| crystal | case | theory | remark | log10 θ_mol,eq (fractional, non-reactive) at 250 °C |
|---|---|---|---|---|
| methyl-functionalized amorphous SiO2 (model of SiOCH) with 2.8 Si-CH3/nm² and 1.4 OH/nm² | acetic acid adsorbed, 1.45 nm² cell, gas at 10 Pa | transition-state theory on ωB97M-V//r2SCAN+rVV10 | not checked against measurements; a lower, reacted state exists; one patch of a glass that a learned potential made; the slab may have a lower form | -5.5 |